DFT results

* Ag-Pb compound AgPb in P4/nmm, 2:2 superlattice: PET-OMat-S (machine-learned potential) bulk elastic modulus 50 GPa
* GaTe (gallium telluride), two-dimensional crystal, double layer, interlayer rotation 180°, Te–Te eclipsed across the interface: PBE+D3 ionization potential 5.05 eV
* AsGaIn₂PSb in Pc, 2:2 superlattice: PBEsol mean P–neighbor distance (4 nearest neighbors) 2.510 Å, mean As–neighbor distance (4 nearest neighbors) 2.591 Å
* ordered Hf₀.₂₅Zr₀.₇₅C in Cmmm: MACE-MPA-0 (machine-learned potential) volume 13.1 A^3/atom
* SrCaNCl in R3m: PBE+D3(BJ) computed electronic band gap 2.27 eV
* Ti-Co-Al compound TiCo₂Al in P4/mmm: PBE lattice constant a 2.942 Å, c-axis lattice parameter 5.772 Å, ρ_calc 6.405 g cm⁻³, mean nearest-neighbour (NN) spacing 2.531 Å, mean Ti–neighbor distance (8 nearest neighbors) 2.529 Å
* PdPtNi2Ge4 in Pm, 2 + 2 superlattice: r2SCAN (remark: doubtful: it includes the strain energy of another functional's geometry) E_form -0.36 eV/atom
* NbSSe₃W in Pmm2: rVV10 volume 21.5 A^3/atom
* GeTeTh in I4/mmm: SevenNet-0 (machine-learned potential) bulk elastic modulus 73 GPa
* S₂SeSn₄Te in Pm: PBEsol lattice constant a 4.508 Å, unit-cell edge length b 4.110 Å, c-axis lattice parameter 11.35 Å, ρ_calc 5.886 g cm⁻³, mean nearest-neighbour (NN) spacing 2.682 Å, conventional unit cell angle β 90.61 °
* MoS2, sheet, two layers, turned 180°, S over a hollow: HSE06 computed electronic band gap 1.87 eV
* ordered ZnSe₀.₅S₀.₅ in Cm: HSE06@PBE computed electronic band gap 2.71 eV
* ordered Mo₀.₅W₀.₅N in P6̄m2, 2:2 superlattice: PET-OMat-S (machine-learned potential) E_form -0.38 eV/atom
* C₂NbSi in P6₃mc: PET-OMAD-S (machine-learned potential) E_form 0.11 eV/atom
* Cs₂AgAuO₂ (cesium silver gold oxide) in C2/m, 1:1 superlattice: r2SCAN volume 30.4 A^3/atom
* Cd3ZnS2Se2 in Pm: mBJ hole effective mass (harmonic mean over directions) 0.519 m_e
* Bi₂S₃ (bismuth sulfide), two-dimensional crystal, double layer, interlayer rotation 180°, S–S eclipsed across the interface: LDA computed direct gap Eg,dir 0.950 eV
* CsCl-type ClRb: RPBE aggregate compressional wave velocity VP 2.876 km s⁻¹, aggregate shear-wave velocity VS 1.528 km s⁻¹, Debye temperature from elastic constants 155.4 K [measured: ClRb (Fm-3m): transverse speed of sound 1.65 km/s (298 K), Debye temperature 168 K (298 K, from elastic constants, sound velocities); ClRb (rock salt, Fm-3m): longitudinal speed of sound 3.074 km/s (298 K, Hill average of single-crystal elastic constants, ultrasonic pulse)]
* In4AlGaAs4Sb2 in P3m1, 2 + 2 superlattice: PBEsol E_form -0.17 eV/atom
* MoTe2, sheet, two layers, turned 180°, Te over Te: r2SCAN+rVV10 conduction band minimum below the vacuum level 3.91 eV
* Ga4PAsBi2 in Cm: r2SCAN E_form -0.15 eV/atom
* Al₄CuNiRhRu in Pmm2, 1:1 superlattice: SCAN near-Fermi-level density of states (DOS, window half-width ≈ 0.4 eV) 0.407 states/eV per atom
* Cu in Fm-3m: rSCAN near-Fermi-level density of states (DOS, window half-width ≈ 0.4 eV) 0.279 states/eV per atom
* HgSTeZn in P3m1: Stillinger-Weber (force field) bulk elastic modulus 65 GPa